Calculated properties

When SnPbGe7Si [Cm] is calculated with MACE-MPA-0 (machine-learned potential), the formation energy from the elements is 0.09 eV atom⁻¹.
When ScVO4 (scandium vanadate) [P2/c] is calculated with HSE06, the formation energy from the elements is -2.97 eV atom⁻¹.
We ran HSE06 on Cu2CoSiS4 [Pc] (remark: not the ground state) and found that its formation energy from the elements is -0.71 eV atom⁻¹.
We ran r²SCAN on PtNi2Si3 [P4/mmm] and found that its formation energy from the elements is -0.19 eV atom⁻¹.
When TiW3S6Te2 [P3m1] is calculated with LDA (remark: doubtful: it includes the strain energy of another functional's geometry), the formation energy from the elements is -0.82 eV atom⁻¹.
We ran PET-OMAD-S (machine-learned potential) on AlPtS2 [R-3m] and found that its formation energy from the elements is -0.53 eV atom⁻¹.
We ran r²SCAN on BaTa2O6 (barium metatantalate) [P4/mmm] and found that its formation energy from the elements is -3.23 eV atom⁻¹.
We ran PBEsol+D4 on CsRbNa2S2 [P4mm] and found that its formation energy from the elements is -1.14 eV atom⁻¹.
When Fe4PdPt3 [C222] is calculated with SevenNet-l3i5 (machine-learned potential), the formation energy from the elements is -0.16 eV atom⁻¹.
When Bi3SbSe2Te4 [Pm] is calculated with r2SCAN+rVV10 (remark: doubtful: it includes the strain energy of another functional's geometry), the formation energy from the elements is -0.30 eV atom⁻¹.
When Mo2Co3Ni [P-6m2] is calculated with r²SCAN (remark: doubtful), the formation energy from the elements is 0.27 eV atom⁻¹.
We ran r²SCAN on Ba2Zn3 [R-3m] and found that its formation energy from the elements is -0.11 eV atom⁻¹.
We ran optB86b-vdW on TaVW2 [Imm2] and found that its formation energy from the elements is -0.06 eV atom⁻¹.
We ran TM on CaScSeS [R3m] and found that its formation energy from the elements is -1.98 eV atom⁻¹.
When Pb4GeS3Se2 [I4mm] is calculated with r²SCAN, the formation energy from the elements is -0.56 eV atom⁻¹.
We ran HSE06 on SrMg2Bi2 [I4/mmm] and found that its formation energy from the elements is -0.63 eV atom⁻¹.